Computed values

We ran r²SCAN+rVV10 on the 119Sn Mössbauer spectrum of β-SnS [Cmcm] and found that its isomer shift against CaSnO3 or SnO2 (Sn) is 3.43 mm/s, its quadrupole splitting (Sn) is 1.39 mm/s, its field gradient Vzz (Sn) is -16.8 ×10²¹ V/m² and its field gradient's asymmetry (Sn) is 0.08.
When the 119Sn nuclear gamma resonance (NGR) spectrum of YTaSn [No. 129] is calculated with r²SCAN, the isomer shift against CaSnO3 or SnO2 (Sn) is 1.64 mm/s, the quadrupole splitting (Sn) is 0.09 mm/s, the field gradient Vzz (Sn) is -1.06 ×10²¹ V/m² and the field gradient's asymmetry (Sn) is 0.00.
When the 119Sn nuclear gamma resonance (NGR) spectrum of YGaSn₂ [No. 123] is calculated with r²SCAN, the isomer shift against CaSnO3 or SnO2 (Sn) is 2.31 mm/s, the quadrupole splitting (Sn) is -1.24 mm/s, the field gradient Vzz (Sn) is 14.3 ×10²¹ V/m² and the field gradient's asymmetry (Sn) is 0.53.
We ran r²SCAN+rVV10 on the 119Sn nuclear gamma resonance (NGR) spectrum of BaMnSn₂F₈ [No. 2] and found that its isomer shift against CaSnO3 or SnO2 (Sn) is 3.81 mm/s, its quadrupole splitting (Sn) is 1.57 mm/s, its field gradient Vzz (Sn) is -18.9 ×10²¹ V/m² and its field gradient's asymmetry (Sn) is 0.08.
When the 119Sn nuclear gamma resonance (NGR) spectrum of Ti₅AgSn₃ [No. 193] is calculated with r²SCAN, the isomer shift against CaSnO3 or SnO2 (Sn) is 1.69 mm/s, the quadrupole splitting (Sn) is -0.50 mm/s, the field gradient Vzz (Sn) is 5.46 ×10²¹ V/m² and the field gradient's asymmetry (Sn) is 0.79.
When the 119Sn Mössbauer spectrum of In2Ga9Sn [P4/mmm] is calculated with r²SCAN, the isomer shift against CaSnO3 or SnO2 (Sn) is 2.66 mm/s, the quadrupole splitting (Sn) is 0.07 mm/s, the field gradient Vzz (Sn) is -0.84 ×10²¹ V/m² and the field gradient's asymmetry (Sn) is 0.00.
When the 119Sn nuclear gamma resonance (NGR) spectrum of Sc₂SnP [No. 63] is calculated with r²SCAN, the isomer shift against CaSnO3 or SnO2 (Sn) is 1.93 mm/s, the quadrupole splitting (Sn) is 1.44 mm/s, the field gradient Vzz (Sn) is 15.2 ×10²¹ V/m² and the field gradient's asymmetry (Sn) is 0.98.
We ran r²SCAN on the 119Sn Mössbauer spectrum of Ti12Ga3Sn [Pmmm] and found that its isomer shift against CaSnO3 or SnO2 (Sn) is 1.53 mm/s, its quadrupole splitting (Sn) is -0.17 mm/s, its field gradient Vzz (Sn) is 2.10 ×10²¹ V/m² and its field gradient's asymmetry (Sn) is 0.10.
We ran r²SCAN on the 119Sn nuclear gamma resonance (NGR) spectrum of BaPdSn₂ [No. 166] and found that its isomer shift against CaSnO3 or SnO2 (Sn) is 2.02 mm/s, its quadrupole splitting (Sn) is 0.16 mm/s, its field gradient Vzz (Sn) is -1.90 ×10²¹ V/m² and its field gradient's asymmetry (Sn) is 0.00.
We ran r²SCAN+rVV10 on the 119Sn nuclear gamma resonance (NGR) spectrum of BaPt₂SnBi [No. 11] and found that its isomer shift against CaSnO3 or SnO2 (Sn) is 1.77 mm/s, its quadrupole splitting (Sn) is 0.79 mm/s, its field gradient Vzz (Sn) is -9.35 ×10²¹ V/m² and its field gradient's asymmetry (Sn) is 0.29.
We ran r²SCAN on the 119Sn nuclear gamma resonance (NGR) spectrum of Sc₂FeSnSi [No. 12] and found that its isomer shift against CaSnO3 or SnO2 (Sn) is 1.80 mm/s, its quadrupole splitting (Sn) is -1.24 mm/s, its field gradient Vzz (Sn) is 14.9 ×10²¹ V/m² and its field gradient's asymmetry (Sn) is 0.17.
We ran r²SCAN on the 119Sn nuclear gamma resonance (NGR) spectrum of Sr₂Rh₄SnGe₃ [No. 115] and found that its isomer shift against CaSnO3 or SnO2 (Sn) is 1.75 mm/s, its quadrupole splitting (Sn) is 1.13 mm/s, its field gradient Vzz (Sn) is -13.6 ×10²¹ V/m² and its field gradient's asymmetry (Sn) is 0.00.
When the 119Sn nuclear gamma resonance (NGR) spectrum of La₆SnAs₄ [No. 63] is calculated with r²SCAN+rVV10, the isomer shift against CaSnO3 or SnO2 (Sn) is 1.93 mm/s, the quadrupole splitting (Sn) is 0.72 mm/s, the field gradient Vzz (Sn) is -8.38 ×10²¹ V/m² and the field gradient's asymmetry (Sn) is 0.48.
When the 119Sn nuclear gamma resonance (NGR) spectrum of K₃Zn₂SnF₉ [No. 164] is calculated with r²SCAN, the isomer shift against CaSnO3 or SnO2 (Sn) is 4.42 mm/s, the quadrupole splitting (Sn) is 0.38 mm/s, the field gradient Vzz (Sn) is -4.61 ×10²¹ V/m² and the field gradient's asymmetry (Sn) is 0.00.
When the 119Sn nuclear gamma resonance (NGR) spectrum of Ho₂Sn₂O₇ (holmium stannate) [No. 227] is calculated with r²SCAN, the isomer shift against CaSnO3 or SnO2 (Sn) is 0.11 mm/s, the quadrupole splitting (Sn) is -0.84 mm/s, the field gradient Vzz (Sn) is 10.2 ×10²¹ V/m² and the field gradient's asymmetry (Sn) is 0.00.
We ran r²SCAN on the 119Sn Mössbauer spectrum of Ni6SnSe2 [I4mm] and found that its isomer shift against CaSnO3 or SnO2 (Sn) is 1.29 mm/s, its quadrupole splitting (Sn) is 0.14 mm/s, its field gradient Vzz (Sn) is -1.71 ×10²¹ V/m² and its field gradient's asymmetry (Sn) is 0.03.
When the 119Sn nuclear gamma resonance (NGR) spectrum of La₃NiIr₂Sn₃ [No. 189] is calculated with r²SCAN, the isomer shift against CaSnO3 or SnO2 (Sn) is 1.84 mm/s, the quadrupole splitting (Sn) is -0.74 mm/s, the field gradient Vzz (Sn) is 8.76 ×10²¹ V/m² and the field gradient's asymmetry (Sn) is 0.32.
When the 119Sn Mössbauer spectrum of In2ThSnTe4 [P2/m] is calculated with r²SCAN+rVV10, the isomer shift against CaSnO3 or SnO2 (Sn) is 3.64 mm/s, the quadrupole splitting (Sn) is -0.36 mm/s, the field gradient Vzz (Sn) is 4.36 ×10²¹ V/m² and the field gradient's asymmetry (Sn) is 0.17.
When the 119Sn nuclear gamma resonance (NGR) spectrum of In₃SnSe₄ [No. 139] is calculated with r²SCAN+rVV10, the isomer shift against CaSnO3 or SnO2 (Sn) is 3.60 mm/s and the quadrupole splitting (Sn) is -0.03 mm/s.
We ran r²SCAN+rVV10 on the 119Sn nuclear gamma resonance (NGR) spectrum of Tl₂CdSnTe₄ [No. 121] and found that its isomer shift against CaSnO3 or SnO2 (Sn) is 1.89 mm/s, its quadrupole splitting (Sn) is -0.03 mm/s, its field gradient Vzz (Sn) is 0.33 ×10²¹ V/m² and its field gradient's asymmetry (Sn) is 0.00.
We ran r²SCAN on the 119Sn Mössbauer spectrum of Pd3Sn [Pmmn] and found that its isomer shift against CaSnO3 or SnO2 (Sn) is 1.44 mm/s, its quadrupole splitting (Sn) is -0.23 mm/s, its field gradient Vzz (Sn) is 2.62 ×10²¹ V/m² and its field gradient's asymmetry (Sn) is 0.54.
When the 119Sn nuclear gamma resonance (NGR) spectrum of In₆SnBi₂ [No. 12] is calculated with r²SCAN+rVV10, the isomer shift against CaSnO3 or SnO2 (Sn) is 2.65 mm/s, the quadrupole splitting (Sn) is 1.15 mm/s, the field gradient Vzz (Sn) is -12.4 ×10²¹ V/m² and the field gradient's asymmetry (Sn) is 0.85.
We ran r²SCAN on the 119Sn nuclear gamma resonance (NGR) spectrum of Sr₆In₅Sn [No. 65] and found that its isomer shift against CaSnO3 or SnO2 (Sn) is 2.14 mm/s, its quadrupole splitting (Sn) is -0.42 mm/s, its field gradient Vzz (Sn) is 5.11 ×10²¹ V/m² and its field gradient's asymmetry (Sn) is 0.01.
When the 119Sn nuclear gamma resonance (NGR) spectrum of SnBi₃ [No. 59] is calculated with r²SCAN+rVV10, the isomer shift against CaSnO3 or SnO2 (Sn) is 2.57 mm/s, the quadrupole splitting (Sn) is -0.37 mm/s, the field gradient Vzz (Sn) is 4.45 ×10²¹ V/m² and the field gradient's asymmetry (Sn) is 0.13.